{"formula": "ZnPbTi₄N₂", "sg": "P-6m2", "case": "substitutional In impurity at the Ti site (InTi) (site 2 of 2), 1 in 16", "xc": "rVV10", "N(E) within ~0.4 eV of EF [states/eV per atom]": 0.622}
{"formula": "Ruddlesden-Popper Sr2TiO4", "sg": "I4/mmm", "case": "Lu substituting for Sr, 1 in 10", "xc": "WC", "remark": "doubtful", "net spin magnetisation per cell [Bohr magnetons]": 0.111, "largest atomic spin magnetic moment [Bohr magnetons]": 0.020}